compound, space group, method, remark, result
Ru2SrGe2, I4/mmm, "r2SCAN, for the best-conducting or the mean polarisation", above a zero of ε1 at 0.39 eV that is too damped to count, first plasmon energy E_p (best-conducting or mean polarisation) 15.41 eV
PtPd2H2, Immm, a learned potential, -, energy difference E(lowest other structure found) − E(crystal) with both relaxed by an ML potential instead of DFT -61 meV atom⁻¹